Ca2Mg4TeS5 (C2/m) by r2SCAN => v_L (polycrystal) 6.292 km/s, transverse acoustic velocity v_T in polycrystalline form 3.713 km/s, elastic-constant Debye temperature T_D 445.2 K
Rb2Ag2SeTe (P-6m2) by PBEsol => lowest optical-branch frequency at the BZ center (negative for an imaginary mode) 38.46 cm-1